Simulation summary

1. rhombohedral lithium strontium arsenide Li$_{4}$SrAs$_{2}$ (R-3m, #166): PBEsol effective mass of electrons 0.38 m0
2. tetragonal tungsten carbide W$_{4}$C$_{3}$ (I4/mmm, #139): PBEsol (remark: without LO-TO splitting) highest Γ-point phonon frequency 728 cm^-1
3. rhombohedral Zr$_{4}$CN$_{3}$ (R-3m, #166): HSE06 (remark: without LO-TO splitting) highest Γ-point phonon frequency 610 cm^-1
4. tetragonal potassium cadmium indium selenide KCd$_{2}$InSe$_{4}$ (I-42m, #121), +2% biaxial strain in the (001) plane: HSE06 (remark: doubtful: it relaxed to a cell whose proportions differ from the given one's by over 8%) lowest zone-center optical phonon frequency (negative if imaginary) 43.80 cm^-1
5. orthorhombic MoGeSi (F222, #22): LAK atomic volume 14.5 Å³/atom
6. orthorhombic intermetallic TaPd (Pmma, #51): PBEsol (remark: without LO-TO splitting) highest Γ-point phonon frequency 201 cm^-1
7. Ta2V2CN3 (Pm): MACE-MPA-0 (machine-learned potential) ΔH$_{f}$ -0.79 eV atom⁻¹
8. rhombohedral Sb$_{2}$S$_{2}$Se (R-3m, #166), -2.25% biaxial strain in the (0001) plane, other dimensions held: r²SCAN+D3(BJ) (remark: doubtful) strain energy 10.41 meV/atom
9. monoclinic WTiSiGe$_{3}$ (C2, #5): PBEsol atomic volume 14.8 Å³/atom
10. Ti4N (Pm-3m): LAK electronic density of states near the Fermi level (within about 0.2 eV) 0.977 states/eV per atom
11. orthorhombic cesium nitrate (Pmmn, #59), +2% biaxial strain in the (100) plane: HSE06 calculated band gap 5.21 eV
12. orthorhombic intermetallic ZrCuInAl (Pmmm, #47): PBEsol lowest zone-center optical phonon frequency (negative if imaginary) 80.85 cm^-1
13. triclinic indium gallium gold oxide In$_{2}$GaAuO$_{6}$ (P-1, #2): PBEsol bulk modulus K 169 GPa
14. tetragonal intermetallic CaLaZn (I4mm, #107): WC electronic density of states near the Fermi level (within about 0.2 eV) 0.889 states/eV per atom, average Fermi velocity 2.704 10⁵ m/s, unscreened plasma energy averaged over polarisation directions 2.948 eV, ab-plane unscreened plasma frequency 3.553 eV, free-carrier plasma energy in the c direction 0.912 eV, ρ × λ (directional average) 22.25 10⁻¹⁶ Ω m²
15. rhombohedral intermetallic Y$_{2}$Rh (R-3m, #166), on the lattice of La2Rh: LDA calculated band gap 0.00 eV
16. orthorhombic scandium niobium boride ScNbB$_{2}$ (Amm2, #38): r²SCAN+D3(BJ) atomic volume 12.1 Å³/atom